Relaxed structures from a DFT study of interstitial Ga near the interface of amorphous Al2O3 on amorphous InGa3Zn2O8

They can include metastable forms and reference structures, such as a clean host or a free molecule. Learned potentials proposed many of the starting structures, and made any amorphous part.

A periodic cell (Al52Ga31In10O158Zn20, charge +2, net moment 1 μB), relaxed in r2SCAN:
271
Lattice="11 0 0 0 11 0 0 0 25.3497" pbc="T T T"
Ga 8.476 3.775 0.052
O 7.883 9.356 0.165
O 0.331 9.969 0.241
In 2.583 3.909 0.261
Zn 7.5 0.309 0.716
Zn 3.633 0.744 0.704
O 9.052 5.397 0.825
Ga 9.614 9.173 0.844
Ga 5.664 5.181 0.921
O 6.401 6.917 0.966
O 3.804 5.471 1.133
Ga 3.223 7.256 1.073
O 5.817 3.243 1.206
In 10.957 6.213 1.262
O 1.447 7.784 1.263
O 9.142 2.703 1.408
Zn 0.116 2.924 1.474
O 0.431 1.019 1.701
O 2.943 2.396 1.667
O 3.267 10.219 1.819
Zn 1.403 9.852 1.911
Zn 8.14 6.596 2.137
O 8.948 10.582 2.095
O 9.77 7.852 2.23
O 6.347 0.493 2.302
O 0.618 4.51 2.414
Ga 6.064 2.235 2.683
O 3.937 7.781 2.711
Ga 10.249 0.478 3.037
Zn 9.172 3.588 3.055
O 5.873 5.447 3.069
Ga 2.666 2.078 3.432
Ga 5.579 7.327 3.409
O 7.267 7.961 3.353
Ga 3.794 10.039 3.539
In 7.261 10.007 3.497
O 0.246 9.876 3.574
O 8.924 5.368 3.655
O 4.555 2.563 3.831
Zn 4.314 4.582 3.772
O 7.347 2.83 3.914
O 0.804 6.806 3.878
Ga 10.497 8.103 3.925
O 2.736 0.46 4.213
O 9.931 1.944 4.177
Ga 1.06 4.912 4.153
Zn 2.65 7.263 4.243
O 5.362 9.802 4.424
O 1.674 3.048 4.615
In 7.26 4.923 4.706
O 2.888 5.354 4.745
O 2.878 9.002 4.999
O 8.541 10.789 4.967
Zn 1.441 10.368 5.103
Ga 8.199 1.629 5.165
O 5.034 7.281 5.215
Ga 5.157 2.461 5.614
O 9.865 8.019 5.634
O 5.502 4.284 5.664
Zn 10.619 2.877 5.912
O 0.322 4.736 5.889
O 6.466 1.239 5.956
Ga 4.512 8.898 6.022
Zn 4.569 5.929 6.41
O 8.751 2.767 6.534
In 2.261 3.933 6.615
Zn 10.576 6.394 6.633
In 9.03 9.64 6.713
O 0.42 10.334 6.682
O 3.806 2.449 6.833
O 4.417 10.51 7.005
O 6.977 9.25 7.237
Ga 7.61 5.248 7.326
Ga 6.204 10.904 7.269
O 1.236 7.093 7.446
O 0.861 2.471 7.497
O 6.08 6.199 7.723
Zn 1.435 0.586 7.79
O 3.513 5.153 7.827
Ga 0.746 8.784 7.756
O 9.214 5.809 7.879
O 4.098 8.13 7.861
O 8.814 0.263 8.132
Ga 4.37 1.952 8.513
In 8.012 2.214 8.48
O 10.02 8.839 8.476
O 6.074 1.222 8.631
O 7.012 4.093 8.732
Zn 2.75 6.823 8.74
Ga 3.762 9.87 8.728
In 6.076 7.96 8.926
O 1.899 9.644 8.851
O 3.084 0.778 8.968
Ga 5.201 4.906 8.967
Ga 0.319 2.751 9.284
O 9.574 3.228 9.595
O 4.473 3.325 9.731
Zn 8.975 5.09 9.704
O 5.38 9.791 9.707
O 0.167 0.916 9.784
Ga 9.52 10.953 9.837
O 1.576 3.971 9.854
O 4.81 6.363 10.04
O 7.736 7.316 10.005
Ga 9.453 7.939 9.96
Zn 1.815 0.07 10.41
Zn 6.261 0.3 10.569
O 8.138 1.059 10.576
O 10.094 6.369 10.64
O 2.081 6.982 10.634
Ga 3.027 3.343 10.886
O 9.745 9.509 11.023
In 0.81 5.43 11.288
O 2.957 9.815 11.268
O 2.41 1.742 11.54
In 9.16 2.551 11.756
Ga 4.392 6.399 11.834
Zn 7.799 6.378 11.821
Ga 2.164 8.335 11.927
O 5.275 1.069 12.054
O 10.962 3.575 12.079
O 8.162 4.473 12.06
O 3.464 4.701 12.072
Zn 3.674 0.141 12.508
O 6.037 6.956 12.452
O 10.283 1.025 12.841
Ga 1.064 1.489 12.835
Ga 9.841 9.122 12.884
O 3.449 7.508 13.015
O 8.472 7.875 13.008
O 0.61 8.336 13.016
Ga 6.167 1.872 13.412
O 0.733 5.641 13.367
O 1.973 10.996 13.495
O 8.016 2.122 13.616
O 5.981 3.693 13.636
Ga 6.72 8.29 13.581
Zn 4.102 4.13 13.781
Al 7.818 4.111 13.796
O 6.545 10.084 13.788
Al 0.158 4.062 13.867
O 1.366 2.771 14.046
Al 0.736 7.085 14.316
O 9.726 10.022 14.483
Ga 9.449 0.928 14.623
O 9.525 4.026 14.574
O 7.504 5.613 14.778
Al 3.759 7.515 14.859
O 4.215 5.713 15.007
O 5.521 1.383 15.126
O 5.789 7.625 15.12
O 3.428 9.318 15.106
Al 2.044 10.454 15.151
O 2.114 6.843 15.33
O 10.356 7.277 15.349
Al 6.48 10.868 15.338
O 3.309 3.438 15.519
Al 5.891 5.792 15.629
Al 8.795 6.489 15.725
Al 1.51 2.502 15.825
O 8.078 0.385 15.924
O 10.569 1.906 15.886
O 0.832 4.289 15.876
Al 2.541 5.143 15.856
O 2.331 0.94 16.041
Al 9.988 8.982 15.985
O 0.731 9.625 16.049
O 8.301 8.212 16.096
Al 4.816 2.71 16.178
Al 9.871 3.576 16.383
O 5.863 4.128 16.481
O 5.793 9.814 16.548
Al 6.641 8.214 16.749
Al 4.129 9.362 16.75
O 9.067 5.188 16.931
O 8.174 2.874 16.954
O 4.124 7.645 17.013
O 6.76 6.361 17.188
Al 7.396 4.422 17.357
Al 8.066 1.22 17.491
O 2.665 5.3 17.599
O 4.383 1.93 17.66
O 2.972 10.18 17.667
O 1.636 2.56 17.765
Al 1.22 9.598 17.781
Al 2.761 1.006 17.91
O 10.285 9.103 18.117
O 10.412 3.464 18.221
Al 2.966 6.968 18.152
O 6.64 0.621 18.348
O 1.496 7.937 18.272
Al 1.333 4.317 18.367
O 9.464 0.811 18.5
O 6.979 8.535 18.468
O 1.009 0.203 18.578
Al 0.027 1.798 18.552
O 0.258 5.69 18.711
Al 7.375 6.835 18.93
Al 9.581 5.028 18.999
Al 10.867 7.416 19.01
O 7.63 4.732 19.092
O 9.115 6.834 19.112
Al 5.21 1.538 19.193
Al 6.5 10.053 19.37
Al 9.567 10.24 19.359
O 3.482 0.912 19.678
O 4.868 9.313 19.679
O 3.621 6.784 19.759
O 2.124 4.185 20.035
O 6.023 2.882 20.13
O 6.107 6.425 20.1
O 0.614 1.889 20.256
O 8.069 10.053 20.253
Al 1.155 0.131 20.466
Al 6.267 4.676 20.489
O 5.776 0.415 20.612
O 2.269 9.702 20.621
O 0.283 7.475 20.738
Al 5.044 7.803 20.66
Al 3.944 10.46 20.692
O 9.861 4.686 20.764
Al 3.111 5.477 20.798
O 10.593 10.317 20.757
Al 1.531 2.986 21.22
Al 6.625 1.742 21.444
O 4.546 4.649 21.455
Al 0.242 5.761 21.549
Al 1.878 8.113 21.552
O 6.37 8.502 21.701
O 8.328 2.165 21.868
O 1.986 6.246 21.885
O 3.756 8.096 21.95
Al 7.747 9.481 21.91
Al 8.877 3.915 22.013
O 7.302 4.788 21.995
O 2.902 2.37 22.203
O 1.174 0.379 22.272
O 0.734 4.019 22.341
O 4.081 10.844 22.54
Al 4.295 3.35 22.628
Al 10.784 10.15 22.562
O 9.281 9 22.682
O 5.759 2.391 22.834
O 7.216 10.986 22.89
Al 2.654 0.782 23.036
O 10.305 5.977 23.038
O 0.982 8.825 23.05
Al 8.539 1.241 23.421
Al 6.752 5.694 23.427
Al 9.501 7.428 23.526
Al 4.326 7.872 23.569
Al 5.518 10.711 23.617
O 9.383 3.654 23.738
O 10.081 0.454 23.825
O 5.244 6.429 23.803
Al 0.084 4.277 23.928
O 7.813 7.04 23.894
O 5.484 9.063 24.3
O 4.191 3.477 24.385
O 2.227 0.624 24.702
Al 5.847 2.594 24.734
O 6.773 4.428 24.726
O 2.97 7.976 24.712
O 7.629 1.871 24.816
Al 1.143 8.431 24.799
O 0.621 2.722 24.928
O 5.254 0.846 24.966
O 10.388 7.775 25.012
Al 6.796 8.048 24.99
Al 0.488 0.834 25.12
O 1.079 5.254 25.056

A periodic cell (Al52Ga31In10O158Zn20, charge +3), relaxed in r2SCAN:
271
Lattice="11 0 0 0 11 0 0 0 25.3497" pbc="T T T"
Ga 8.447 3.826 0.102
In 2.508 3.845 0.24
O 7.894 9.378 0.19
O 0.336 9.959 0.219
Ga 5.445 5.29 0.301
Zn 3.641 0.737 0.745
Zn 7.564 0.365 0.768
O 6.275 6.935 0.834
Ga 9.634 9.186 0.851
O 8.957 5.419 1.014
O 5.863 3.326 1.127
O 3.746 5.455 1.197
Ga 3.195 7.314 1.157
O 1.413 7.795 1.282
O 9.144 2.746 1.434
In 10.922 6.212 1.361
Zn 0.121 2.891 1.457
O 0.422 0.997 1.689
O 3.017 2.429 1.717
O 3.258 10.182 1.801
Zn 7.951 6.773 1.943
Zn 1.383 9.89 1.907
O 8.962 10.611 2.099
O 9.739 7.867 2.239
O 6.328 0.548 2.296
O 0.607 4.463 2.441
Ga 6.064 2.317 2.613
O 3.884 7.782 2.793
Ga 10.264 0.478 3.081
Zn 9.368 3.583 3.112
Zn 4.116 4.793 3.129
O 5.815 5.67 3.217
O 7.279 7.985 3.31
Ga 2.8 2.134 3.515
Ga 3.77 9.983 3.531
In 7.268 10.055 3.483
Ga 5.542 7.532 3.623
O 0.264 9.885 3.581
O 4.638 2.821 3.844
O 7.364 2.827 3.861
O 0.77 6.776 3.851
Ga 10.483 8.11 3.929
O 9.258 5.186 4.114
O 2.832 0.471 4.215
O 9.96 1.932 4.233
Ga 1.084 4.876 4.185
In 7.314 4.951 4.327
Zn 2.587 7.245 4.322
O 5.366 9.606 4.309
O 1.711 3.032 4.645
O 2.97 5.333 4.608
O 2.826 9.004 5.027
O 8.563 10.786 4.95
Zn 1.456 10.446 5.109
Ga 8.212 1.629 5.15
O 5 7.304 5.383
Ga 5.356 2.628 5.569
O 9.819 8.024 5.61
O 6.446 1.183 5.83
Zn 10.5 3.011 6.048
O 6.144 4.326 5.956
O 0.416 4.736 5.951
Ga 4.358 8.847 6.158
Zn 4.604 5.79 6.36
O 8.646 2.768 6.57
In 2.274 3.852 6.632
Zn 10.489 6.377 6.552
O 0.378 10.312 6.646
In 9.023 9.647 6.723
O 4.001 2.587 6.788
O 4.372 10.496 7.007
O 6.972 9.271 7.246
Ga 6.158 10.9 7.19
Ga 7.369 4.953 7.313
O 1.187 7.075 7.396
O 0.843 2.448 7.522
O 9.013 5.599 7.552
Ga 0.72 8.764 7.736
Zn 1.346 0.549 7.828
O 3.496 5.139 7.791
O 6.03 6.147 7.786
O 4.017 8.147 7.961
O 8.891 0.26 8.164
O 9.991 8.751 8.434
Ga 4.396 1.962 8.483
O 6.08 1.19 8.577
In 8.012 2.161 8.554
Zn 2.684 6.79 8.718
O 1.835 9.711 8.815
Ga 3.729 9.892 8.811
O 3.089 0.811 8.943
O 6.958 4.014 8.873
In 6.061 7.945 8.922
Ga 5.141 4.915 9.038
Ga 0.316 2.768 9.314
Zn 8.951 5.142 9.473
O 9.572 3.264 9.583
O 4.438 3.313 9.733
O 5.382 9.778 9.725
O 0.163 0.945 9.833
O 1.58 3.987 9.856
Ga 9.53 10.972 9.887
O 7.734 7.268 9.971
Ga 9.435 7.946 9.969
O 4.758 6.378 10.076
Zn 1.82 0.115 10.423
O 10.082 6.317 10.491
Zn 6.257 0.276 10.576
O 8.128 1.069 10.593
O 2.003 6.999 10.6
Ga 3.011 3.345 10.903
O 9.754 9.5 11.018
O 2.963 9.812 11.214
In 0.766 5.433 11.275
O 2.412 1.741 11.554
In 9.15 2.591 11.762
Zn 7.805 6.329 11.795
Ga 4.41 6.383 11.875
Ga 2.162 8.33 11.895
O 5.277 1.051 12.059
O 10.978 3.564 12.075
O 8.161 4.46 12.118
O 3.469 4.695 12.089
Zn 3.672 0.127 12.502
O 6.06 6.931 12.461
O 10.272 1.033 12.832
Ga 1.053 1.489 12.838
Ga 9.851 9.111 12.886
O 3.444 7.515 13.002
O 8.491 7.855 12.972
O 0.619 8.335 13.005
Ga 6.167 1.859 13.417
O 0.709 5.642 13.355
O 1.967 10.982 13.476
O 8.016 2.108 13.636
Ga 6.745 8.271 13.577
O 5.975 3.676 13.665
Zn 4.097 4.106 13.793
Al 7.816 4.091 13.834
O 6.569 10.066 13.789
Al 0.161 4.057 13.864
O 1.371 2.767 14.051
Al 0.739 7.083 14.307
O 9.732 10.021 14.473
Ga 9.446 0.931 14.618
O 9.537 4.011 14.586
O 7.51 5.598 14.804
Al 3.757 7.509 14.851
O 4.216 5.707 15.006
O 5.527 1.367 15.133
O 5.791 7.618 15.114
O 3.419 9.311 15.099
Al 2.035 10.447 15.137
O 2.115 6.831 15.323
O 10.361 7.279 15.343
Al 6.494 10.858 15.336
O 3.311 3.427 15.533
Al 5.889 5.786 15.634
Al 8.806 6.484 15.73
Al 1.514 2.49 15.83
O 8.091 0.368 15.934
O 10.579 1.893 15.892
O 0.838 4.28 15.888
Al 2.545 5.134 15.863
O 2.333 0.924 16.041
Al 9.987 8.984 15.973
O 8.304 8.209 16.086
O 0.728 9.624 16.052
Al 4.824 2.7 16.18
Al 9.893 3.57 16.386
O 5.864 4.122 16.494
O 5.791 9.812 16.546
Al 6.64 8.213 16.733
Al 4.125 9.362 16.735
O 8.19 2.869 16.945
O 9.09 5.186 16.94
O 4.128 7.645 17.011
O 6.771 6.362 17.186
Al 7.413 4.417 17.34
Al 8.083 1.217 17.491
O 2.668 5.297 17.608
O 4.386 1.917 17.662
O 2.983 10.169 17.684
O 1.644 2.546 17.774
Al 1.22 9.594 17.782
Al 2.765 0.995 17.91
Al 2.969 6.969 18.146
O 10.289 9.099 18.137
O 10.426 3.458 18.232
O 1.496 7.931 18.268
O 6.651 0.626 18.352
Al 1.341 4.306 18.375
O 9.467 0.808 18.523
O 6.99 8.545 18.453
O 1.018 0.194 18.593
Al 0.037 1.79 18.567
O 0.274 5.68 18.755
Al 7.385 6.846 18.907
Al 9.587 5.018 19
Al 10.871 7.415 19.012
O 7.642 4.713 19.076
O 9.121 6.826 19.117
Al 5.213 1.536 19.192
Al 6.516 10.061 19.347
Al 9.57 10.232 19.375
O 3.486 0.91 19.692
O 4.908 9.309 19.731
O 3.616 6.797 19.761
O 2.144 4.166 20.046
O 6.015 2.888 20.127
O 6.105 6.418 20.057
O 0.632 1.881 20.276
O 8.062 10.024 20.269
Al 6.289 4.675 20.43
Al 1.17 0.122 20.475
O 5.789 0.427 20.623
O 2.288 9.689 20.642
O 0.284 7.484 20.744
Al 5.053 7.78 20.665
Al 3.954 10.465 20.698
O 9.865 4.672 20.772
Al 3.115 5.476 20.785
O 10.601 10.32 20.771
Al 1.54 2.985 21.243
Al 6.61 1.77 21.444
O 4.565 4.679 21.456
Al 0.24 5.76 21.523
Al 1.884 8.098 21.554
O 6.405 8.375 21.763
O 8.315 2.16 21.909
O 7.333 4.802 21.922
O 1.985 6.231 21.878
Al 7.737 9.442 21.915
Al 8.892 3.9 22.028
O 3.773 8.048 21.977
O 1.194 0.368 22.291
O 2.91 2.404 22.275
O 0.724 4.017 22.353
O 4.082 10.838 22.542
Al 4.306 3.404 22.644
Al 10.799 10.143 22.567
O 9.287 9.011 22.691
O 5.74 2.403 22.848
O 7.204 10.942 22.915
O 10.327 5.998 23.032
Al 2.67 0.786 23.053
O 0.987 8.8 23.068
Al 6.807 5.744 23.306
Al 8.521 1.189 23.427
Al 9.525 7.447 23.52
Al 4.316 7.833 23.595
Al 5.503 10.714 23.625
O 10.085 0.452 23.829
O 9.371 3.726 23.783
Al 0.065 4.337 23.922
O 5.216 6.317 23.856
O 7.819 7.069 23.882
O 5.465 9.049 24.282
O 4.246 3.662 24.419
O 6.829 4.441 24.58
O 2.244 0.651 24.725
Al 5.884 2.58 24.727
O 2.975 7.911 24.749
O 7.64 1.86 24.822
Al 1.131 8.39 24.815
O 5.216 0.872 24.948
O 0.642 2.726 24.918
O 10.369 7.754 25.035
Al 6.814 8.114 24.966
Al 0.491 0.819 25.108
O 1.027 5.261 25.114

A periodic cell (Al52Ga31In10O158Zn20, charge +1), relaxed in r2SCAN:
271
Lattice="11 0 0 0 11 0 0 0 25.3497" pbc="T T T"
Ga 8.489 3.776 0.032
O 7.91 9.362 0.159
O 0.356 9.971 0.24
In 2.6 3.94 0.305
Zn 7.574 0.345 0.712
Zn 3.643 0.757 0.728
O 9.093 5.397 0.75
Ga 9.64 9.159 0.838
Ga 5.693 5.177 1.012
O 6.437 6.912 0.958
O 3.834 5.504 1.112
Ga 3.255 7.282 1.096
O 5.84 3.241 1.231
In 10.98 6.204 1.233
O 1.468 7.783 1.256
O 9.149 2.688 1.378
Zn 0.114 2.945 1.514
O 0.45 1.031 1.697
O 2.966 2.406 1.686
O 3.304 10.199 1.814
Zn 1.439 9.839 1.908
Zn 8.166 6.544 2.146
O 8.989 10.573 2.069
O 9.796 7.83 2.22
O 6.401 0.527 2.273
O 0.737 4.54 2.377
Ga 6.085 2.248 2.725
O 3.976 7.786 2.739
Ga 10.286 0.451 3.03
Zn 9.08 3.527 3.045
O 5.927 5.436 3.078
Ga 5.621 7.292 3.427
O 7.299 7.958 3.351
In 7.276 10.003 3.426
Ga 2.691 2.103 3.456
O 8.939 5.322 3.574
O 0.274 9.854 3.563
Ga 3.816 10.026 3.551
O 4.577 2.527 3.871
Zn 4.421 4.583 3.899
O 0.875 6.848 3.907
Ga 10.525 8.089 3.913
O 7.359 2.819 3.985
O 9.941 1.913 4.135
Ga 1.071 4.957 4.144
O 2.726 0.457 4.171
Zn 2.731 7.281 4.35
O 5.412 9.864 4.4
O 1.639 3.052 4.623
O 2.898 5.341 4.767
In 7.448 4.97 4.929
O 8.542 10.758 4.918
O 2.973 9.038 5.054
Zn 1.487 10.344 5.096
Ga 8.233 1.591 5.196
O 5.063 7.305 5.23
O 5.495 4.295 5.641
O 9.852 7.983 5.616
Ga 5.214 2.465 5.658
Zn 10.742 2.824 5.804
O 0.304 4.771 5.884
Ga 4.734 8.985 6.049
O 6.54 1.287 6.09
Zn 4.654 5.941 6.44
O 8.928 2.64 6.554
In 2.291 3.997 6.605
In 8.867 9.54 6.617
O 0.383 10.401 6.613
Zn 10.54 6.371 6.688
O 3.807 2.488 6.827
O 4.502 10.607 7.021
O 6.784 9.158 7.085
Ga 7.709 5.493 7.392
O 0.915 2.509 7.471
O 1.157 7.159 7.477
Ga 6.317 10.938 7.466
Zn 1.444 0.62 7.726
Ga 0.685 8.869 7.686
O 3.504 5.225 7.834
O 6.057 6.24 7.831
O 4.07 8.196 7.895
O 8.421 0.134 8.073
O 9.21 6.245 8.171
In 8.013 2.264 8.423
O 9.951 9.012 8.449
Ga 4.338 2.006 8.513
O 6.058 1.371 8.715
Zn 2.705 6.888 8.724
Ga 3.74 9.957 8.662
O 7.127 4.218 8.821
O 1.873 9.71 8.761
O 3.054 0.831 8.971
Ga 5.193 4.966 9.012
In 5.956 8 9.008
Ga 0.301 2.723 9.23
O 0.07 0.856 9.634
O 9.573 3.207 9.57
O 5.391 9.927 9.633
O 4.438 3.39 9.732
Ga 9.364 7.714 9.651
Ga 9.446 10.78 9.703
O 1.523 3.963 9.86
Zn 8.713 4.93 9.958
O 4.727 6.402 10.098
O 7.61 7.522 10.11
Zn 1.721 0.049 10.347
O 8.175 0.994 10.535
Zn 6.277 0.383 10.576
O 1.918 6.99 10.581
O 9.874 6.324 10.768
Ga 2.981 3.362 10.886
O 9.749 9.4 10.939
In 0.673 5.425 11.235
O 2.887 9.803 11.215
O 2.365 1.728 11.499
In 9.171 2.444 11.728
Zn 7.859 6.471 11.846
Ga 4.41 6.364 11.9
Ga 2.119 8.305 11.883
O 8.122 4.435 12.001
O 5.252 1.072 12.068
O 10.908 3.555 12.07
O 3.47 4.679 12.098
Zn 3.65 0.115 12.434
O 6.049 6.915 12.511
O 10.309 0.991 12.838
Ga 1.082 1.456 12.84
Ga 9.826 9.102 12.771
O 3.425 7.511 12.993
O 0.598 8.324 13.008
O 8.468 7.87 13.101
O 0.718 5.614 13.329
Ga 6.162 1.838 13.433
O 1.997 10.977 13.499
O 8.019 2.078 13.592
O 5.987 3.663 13.646
Ga 6.711 8.291 13.607
Al 0.142 4.039 13.836
Zn 4.104 4.088 13.79
Al 7.812 4.097 13.756
O 6.512 10.085 13.808
O 1.367 2.762 14.03
Al 0.724 7.056 14.277
O 9.706 10.002 14.403
Ga 9.445 0.899 14.603
O 9.51 4.011 14.551
O 7.495 5.589 14.769
Al 3.738 7.501 14.847
O 4.211 5.702 14.992
O 5.782 7.617 15.137
O 3.412 9.29 15.121
O 5.528 1.376 15.156
Al 2.037 10.435 15.158
O 2.098 6.818 15.304
O 10.35 7.25 15.32
Al 6.473 10.855 15.365
O 3.304 3.422 15.524
Al 5.885 5.783 15.626
Al 8.787 6.473 15.706
Al 1.497 2.489 15.816
Al 2.527 5.128 15.845
O 8.087 0.354 15.93
O 10.561 1.894 15.862
O 0.82 4.273 15.86
Al 9.972 8.966 15.87
O 2.316 0.928 16.04
O 0.688 9.628 16.048
O 8.306 8.204 16.098
Al 4.81 2.702 16.195
Al 9.863 3.564 16.366
O 5.851 4.124 16.492
O 5.78 9.796 16.567
Al 6.644 8.203 16.759
Al 4.115 9.333 16.764
O 8.167 2.857 16.944
O 9.064 5.174 16.916
O 4.116 7.617 17.018
O 6.767 6.352 17.184
Al 7.396 4.41 17.352
Al 8.07 1.204 17.493
O 2.658 5.283 17.589
O 4.371 1.915 17.669
O 2.944 10.162 17.656
O 1.629 2.552 17.761
Al 1.18 9.582 17.791
Al 2.746 0.987 17.912
O 10.406 3.454 18.211
Al 2.959 6.947 18.154
O 10.314 9.092 18.202
O 6.64 0.609 18.348
O 1.497 7.918 18.26
Al 1.33 4.308 18.368
O 9.467 0.808 18.506
O 6.982 8.52 18.478
O 1.007 0.202 18.585
Al 0.026 1.795 18.56
O 0.258 5.682 18.707
Al 7.376 6.818 18.934
Al 9.583 5.016 18.995
Al 10.864 7.413 19.017
O 7.63 4.718 19.088
O 9.114 6.815 19.113
Al 5.205 1.522 19.199
Al 6.501 10.039 19.382
Al 9.578 10.245 19.386
O 3.472 0.893 19.683
O 4.858 9.305 19.665
O 3.621 6.77 19.758
O 2.128 4.181 20.033
O 6.021 2.867 20.132
O 6.105 6.41 20.099
O 0.619 1.891 20.26
O 8.073 10.061 20.258
Al 1.165 0.133 20.476
Al 6.265 4.661 20.497
O 5.77 0.402 20.612
O 2.263 9.692 20.619
O 0.286 7.463 20.744
Al 5.047 7.796 20.654
Al 3.942 10.443 20.701
O 9.871 4.673 20.756
Al 3.114 5.47 20.804
O 10.594 10.344 20.786
Al 1.543 2.982 21.225
Al 6.623 1.726 21.453
O 4.546 4.638 21.453
Al 0.246 5.751 21.556
Al 1.879 8.109 21.555
O 6.38 8.516 21.667
O 8.33 2.164 21.847
O 1.992 6.243 21.89
O 3.762 8.105 21.943
Al 7.756 9.488 21.915
Al 8.881 3.913 22.004
O 7.307 4.785 21.997
O 2.915 2.371 22.205
O 1.197 0.383 22.28
O 0.744 4.016 22.34
O 4.09 10.839 22.547
Al 4.3 3.355 22.648
Al 10.796 10.16 22.581
O 9.289 9.003 22.687
O 5.764 2.396 22.838
O 7.222 0.001 22.881
O 10.287 5.961 23.029
O 0.996 8.827 23.05
Al 2.673 0.789 23.05
Al 8.562 1.269 23.412
Al 6.755 5.687 23.44
Al 9.506 7.423 23.524
Al 4.34 7.875 23.564
Al 5.529 10.72 23.629
O 9.399 3.611 23.715
O 5.241 6.423 23.75
O 10.093 0.463 23.829
Al 0.098 4.251 23.936
O 7.815 7.044 23.882
O 5.513 9.06 24.288
O 4.189 3.468 24.401
O 2.241 0.637 24.714
O 6.778 4.424 24.735
O 2.997 7.998 24.719
O 7.633 1.877 24.801
Al 5.849 2.603 24.75
Al 1.17 8.435 24.8
O 5.251 0.856 24.965
O 0.622 2.73 24.951
O 1.105 5.262 25.02
O 10.412 7.777 24.997
Al 6.823 8.054 24.997
Al 0.505 0.848 25.142
